Computed values

With r²SCAN+rVV10, we obtain for the reaction O-[C6H11]* + MoO2Cl2 → O-MoOCl2(O[C6H11])* at a full inhibitor layer of 3-hexyne (bound by hexyne + H* → C6H11*; 2.7 per nm²), less one molecule per cell, on amorphous WO3 with 4.1 OH per nm² (a model of tungsten's native oxide) (1.46 nm² cell) (remark: one patch of a glass that a learned potential made) a reacting C-O distance at the transition state (shorter of two) of 1.35 Å, a reacting C-O distance at the transition state (longer of two) of 1.75 Å and a reacting Mo-O distance at the transition state of 2.12 Å.